Calculated properties

formula & case & theory & remark & result \\
\hline
hydroxylated (101) face of α-cristobalite SiO$_{2}$ with 4.9 OH nm⁻² present as single silanols & band of the bend of OH bonded to Si (mixed with the bend of CH bonded to two C and Ru; the 2nd highest in wavenumber of 3 such; one mode per cell) at the reacting site before the step O-Ru(C5H5)(CO)2* + H2O → O-Ru(OH)(CO)2* + CpH (earlier: RuCpEt(CO)2 binds at O-H and loses Et as C2H6), 1.6 nm² cell & GGA-PBEsol & such values missed their lab check in r2SCAN+rVV10 & harmonic wavenumber 1030 cm-1 \\
amorphous HfO2 with 6.7 OH per nm² & band of the bend of OH bonded to two Hf (the 3rd highest in wavenumber of 3 such; one mode per cell) at the reacting site before the step O-H* + SiMe3(NMe2) → O-SiMe3* + HNMe2, 1.2 nm² cell & r²SCAN+rVV10 & such values missed their lab check in r2SCAN+rVV10; one small patch, and a learned potential made the glass & harmonic wavenumber 721 cm-1; harmonic frequency of the deuterated isotopologue (D replacing H) 526 cm-1 \\
β-Si3N4(10-10) with 4.5 NH2 and 4.5 NH per nm² & band of the antisymmetric N-H stretch of weakly hydrogen-bonded NH2 bonded to Si (one mode per cell) at the reacting site after the step N-H* + HfCl4 → N-HfCl3* + HCl, 1.3 nm² cell & r²SCAN+rVV10 & such values missed their lab check in r2SCAN+rVV10; the product may have lower forms & harmonic wavenumber 3507 cm-1; harmonic frequency of the deuterated isotopologue (D replacing H) 2581 cm-1 \\